crystal & system & functional & remark & Gibbs energy barrier at 25 °C (largest rise from the reactants or any minimum reached first) [kJ/mol] & log10 of the Eyring rate per bond in s⁻¹ (25 °C, in pure water) \\
\hline
Si–H bond-breaking reaction of the model silicon cluster Si(SiH3)(OH)2-H with water in the aqueous phase & associative pathway in pure water, 3 extra explicit H2O & ωB97M-V/C-PCM//B3LYP-D4 & this method missed its lab check & 100.5 & -4.8 \\